Formula, Symmetry, Method, Remark, Enthalpy of formation [eV/atom]
TaW3Se7Te, P3m1, r²SCAN, doubtful: it includes the strain energy of another functional's geometry, -0.58
TaNi4Al5, P4/mmm, r²SCAN, -, -0.61
CuSc6Se2, "P-62m, No. 189", PBEsol, -, -0.79
hexagonal rhodium monoboride, -, r²SCAN+rVV10, doubtful: it includes the strain energy of another functional's geometry, -0.43
PdAu2Zn2, R-3m, PBEsol, -, -0.32
RbCs3Te2Cl8Br4, "P-4m2, No. 115", TM, doubtful: it includes the strain energy of another functional's geometry, -1.40
Ag3Ga2, R-3, r²SCAN, -, 0.07
NbWSnS6, Cm, rVV10, -, -0.68